## (110)-oriented zircon-type CrO₄Y surface, film thickness 10.0 Å
r2SCAN meta-GGA results
work function φ: 5.2 eV

## (10-10)-oriented B₆MgSc₂ surface [P6/mmm], film thickness 9.3 Å
r2SCAN meta-GGA results
work function φ: 3.8 eV

## Se₂Te, P_Se defect in a sheet, 1 in every 24 substituted
N12 results
work function φ: 4.9 eV

## In₂Se, (001)-oriented slab, thickness ≈ 9 Å, Li substituted for the outermost In
HSE06 hybrid DFT results
work function φ: 2.5 eV

## (001)-oriented rock-salt GaTe surface [Fm-3m], film thickness 11.6 Å
r2SCAN meta-GGA results
work function φ: 4.6 eV

## Hf3SiN, (110) film, about 10 Å thick (on the ordered crystal's own axes), with Zr for the outermost Hf
HSE06 hybrid DFT results
work function φ: 3.5 eV

## (100)-oriented FeOPdTe surface [P4/nmm], film thickness 5.8 Å
r2SCAN meta-GGA results
work function φ: 4.4 eV

## (010)-oriented Ga₄ScZr surface [Imm2], film thickness 13.1 Å
r2SCAN meta-GGA results
work function φ: 4.4 eV

## (110)-oriented C₃N₂Ti₆ surface [C2/m], film thickness 4.3 Å
DFT (PBEsol) results
work function φ: 3.0 eV

## (010)-oriented AgIn₅ surface [Cmmm], film thickness 6.5 Å
r2SCAN+D3(BJ) results
remark: doubtful
work function φ: 4.3 eV

## (110)-oriented AuPt₃ surface [P4/mmm], film thickness 7.9 Å
HSE06 hybrid DFT results
work function φ: 5.5 eV

## (010)-oriented CoGeSc₂Si surface [C2/m], film thickness 5.9 Å
GAM results
work function φ: 3.8 eV

## (110)-oriented AuRu₂Y₃ surface [P4/mmm], film thickness 7.2 Å
DFT-LDA results
work function φ: 3.4 eV

## (110)-oriented Au₂HoIn surface [Fm-3m], film thickness 4.9 Å
r2SCAN meta-GGA results
work function φ: 3.6 eV

## BaPdAs [P-6m2], (11-20) surface, 10.8 Å film
HSE06 hybrid DFT results
work function φ: 3.4 eV

## (10-11)-oriented Co₂Sn₄Zn surface [R-3m], film thickness 10.8 Å
HSE06 hybrid DFT results
work function φ: 4.5 eV